formula	symmetry	system	functional	shear modulus (VRH average) [GPa]	Young's modulus (Voigt–Reuss–Hill average) [GPa]	Hill-averaged Poisson ratio	aggregate compressional wave velocity V<sub>P</sub> [km/s]	speed of sound (shear waves, polycrystal) [km/s]	Debye temperature from elastic constants [K]
NiCoPtIr<sub>3</sub>	Pc, monoclinic	SL with (m, n) = (2, 2)	PET-OMat-S (machine-learned potential)	101.2	269.0	0.330	4.718	2.377	331.2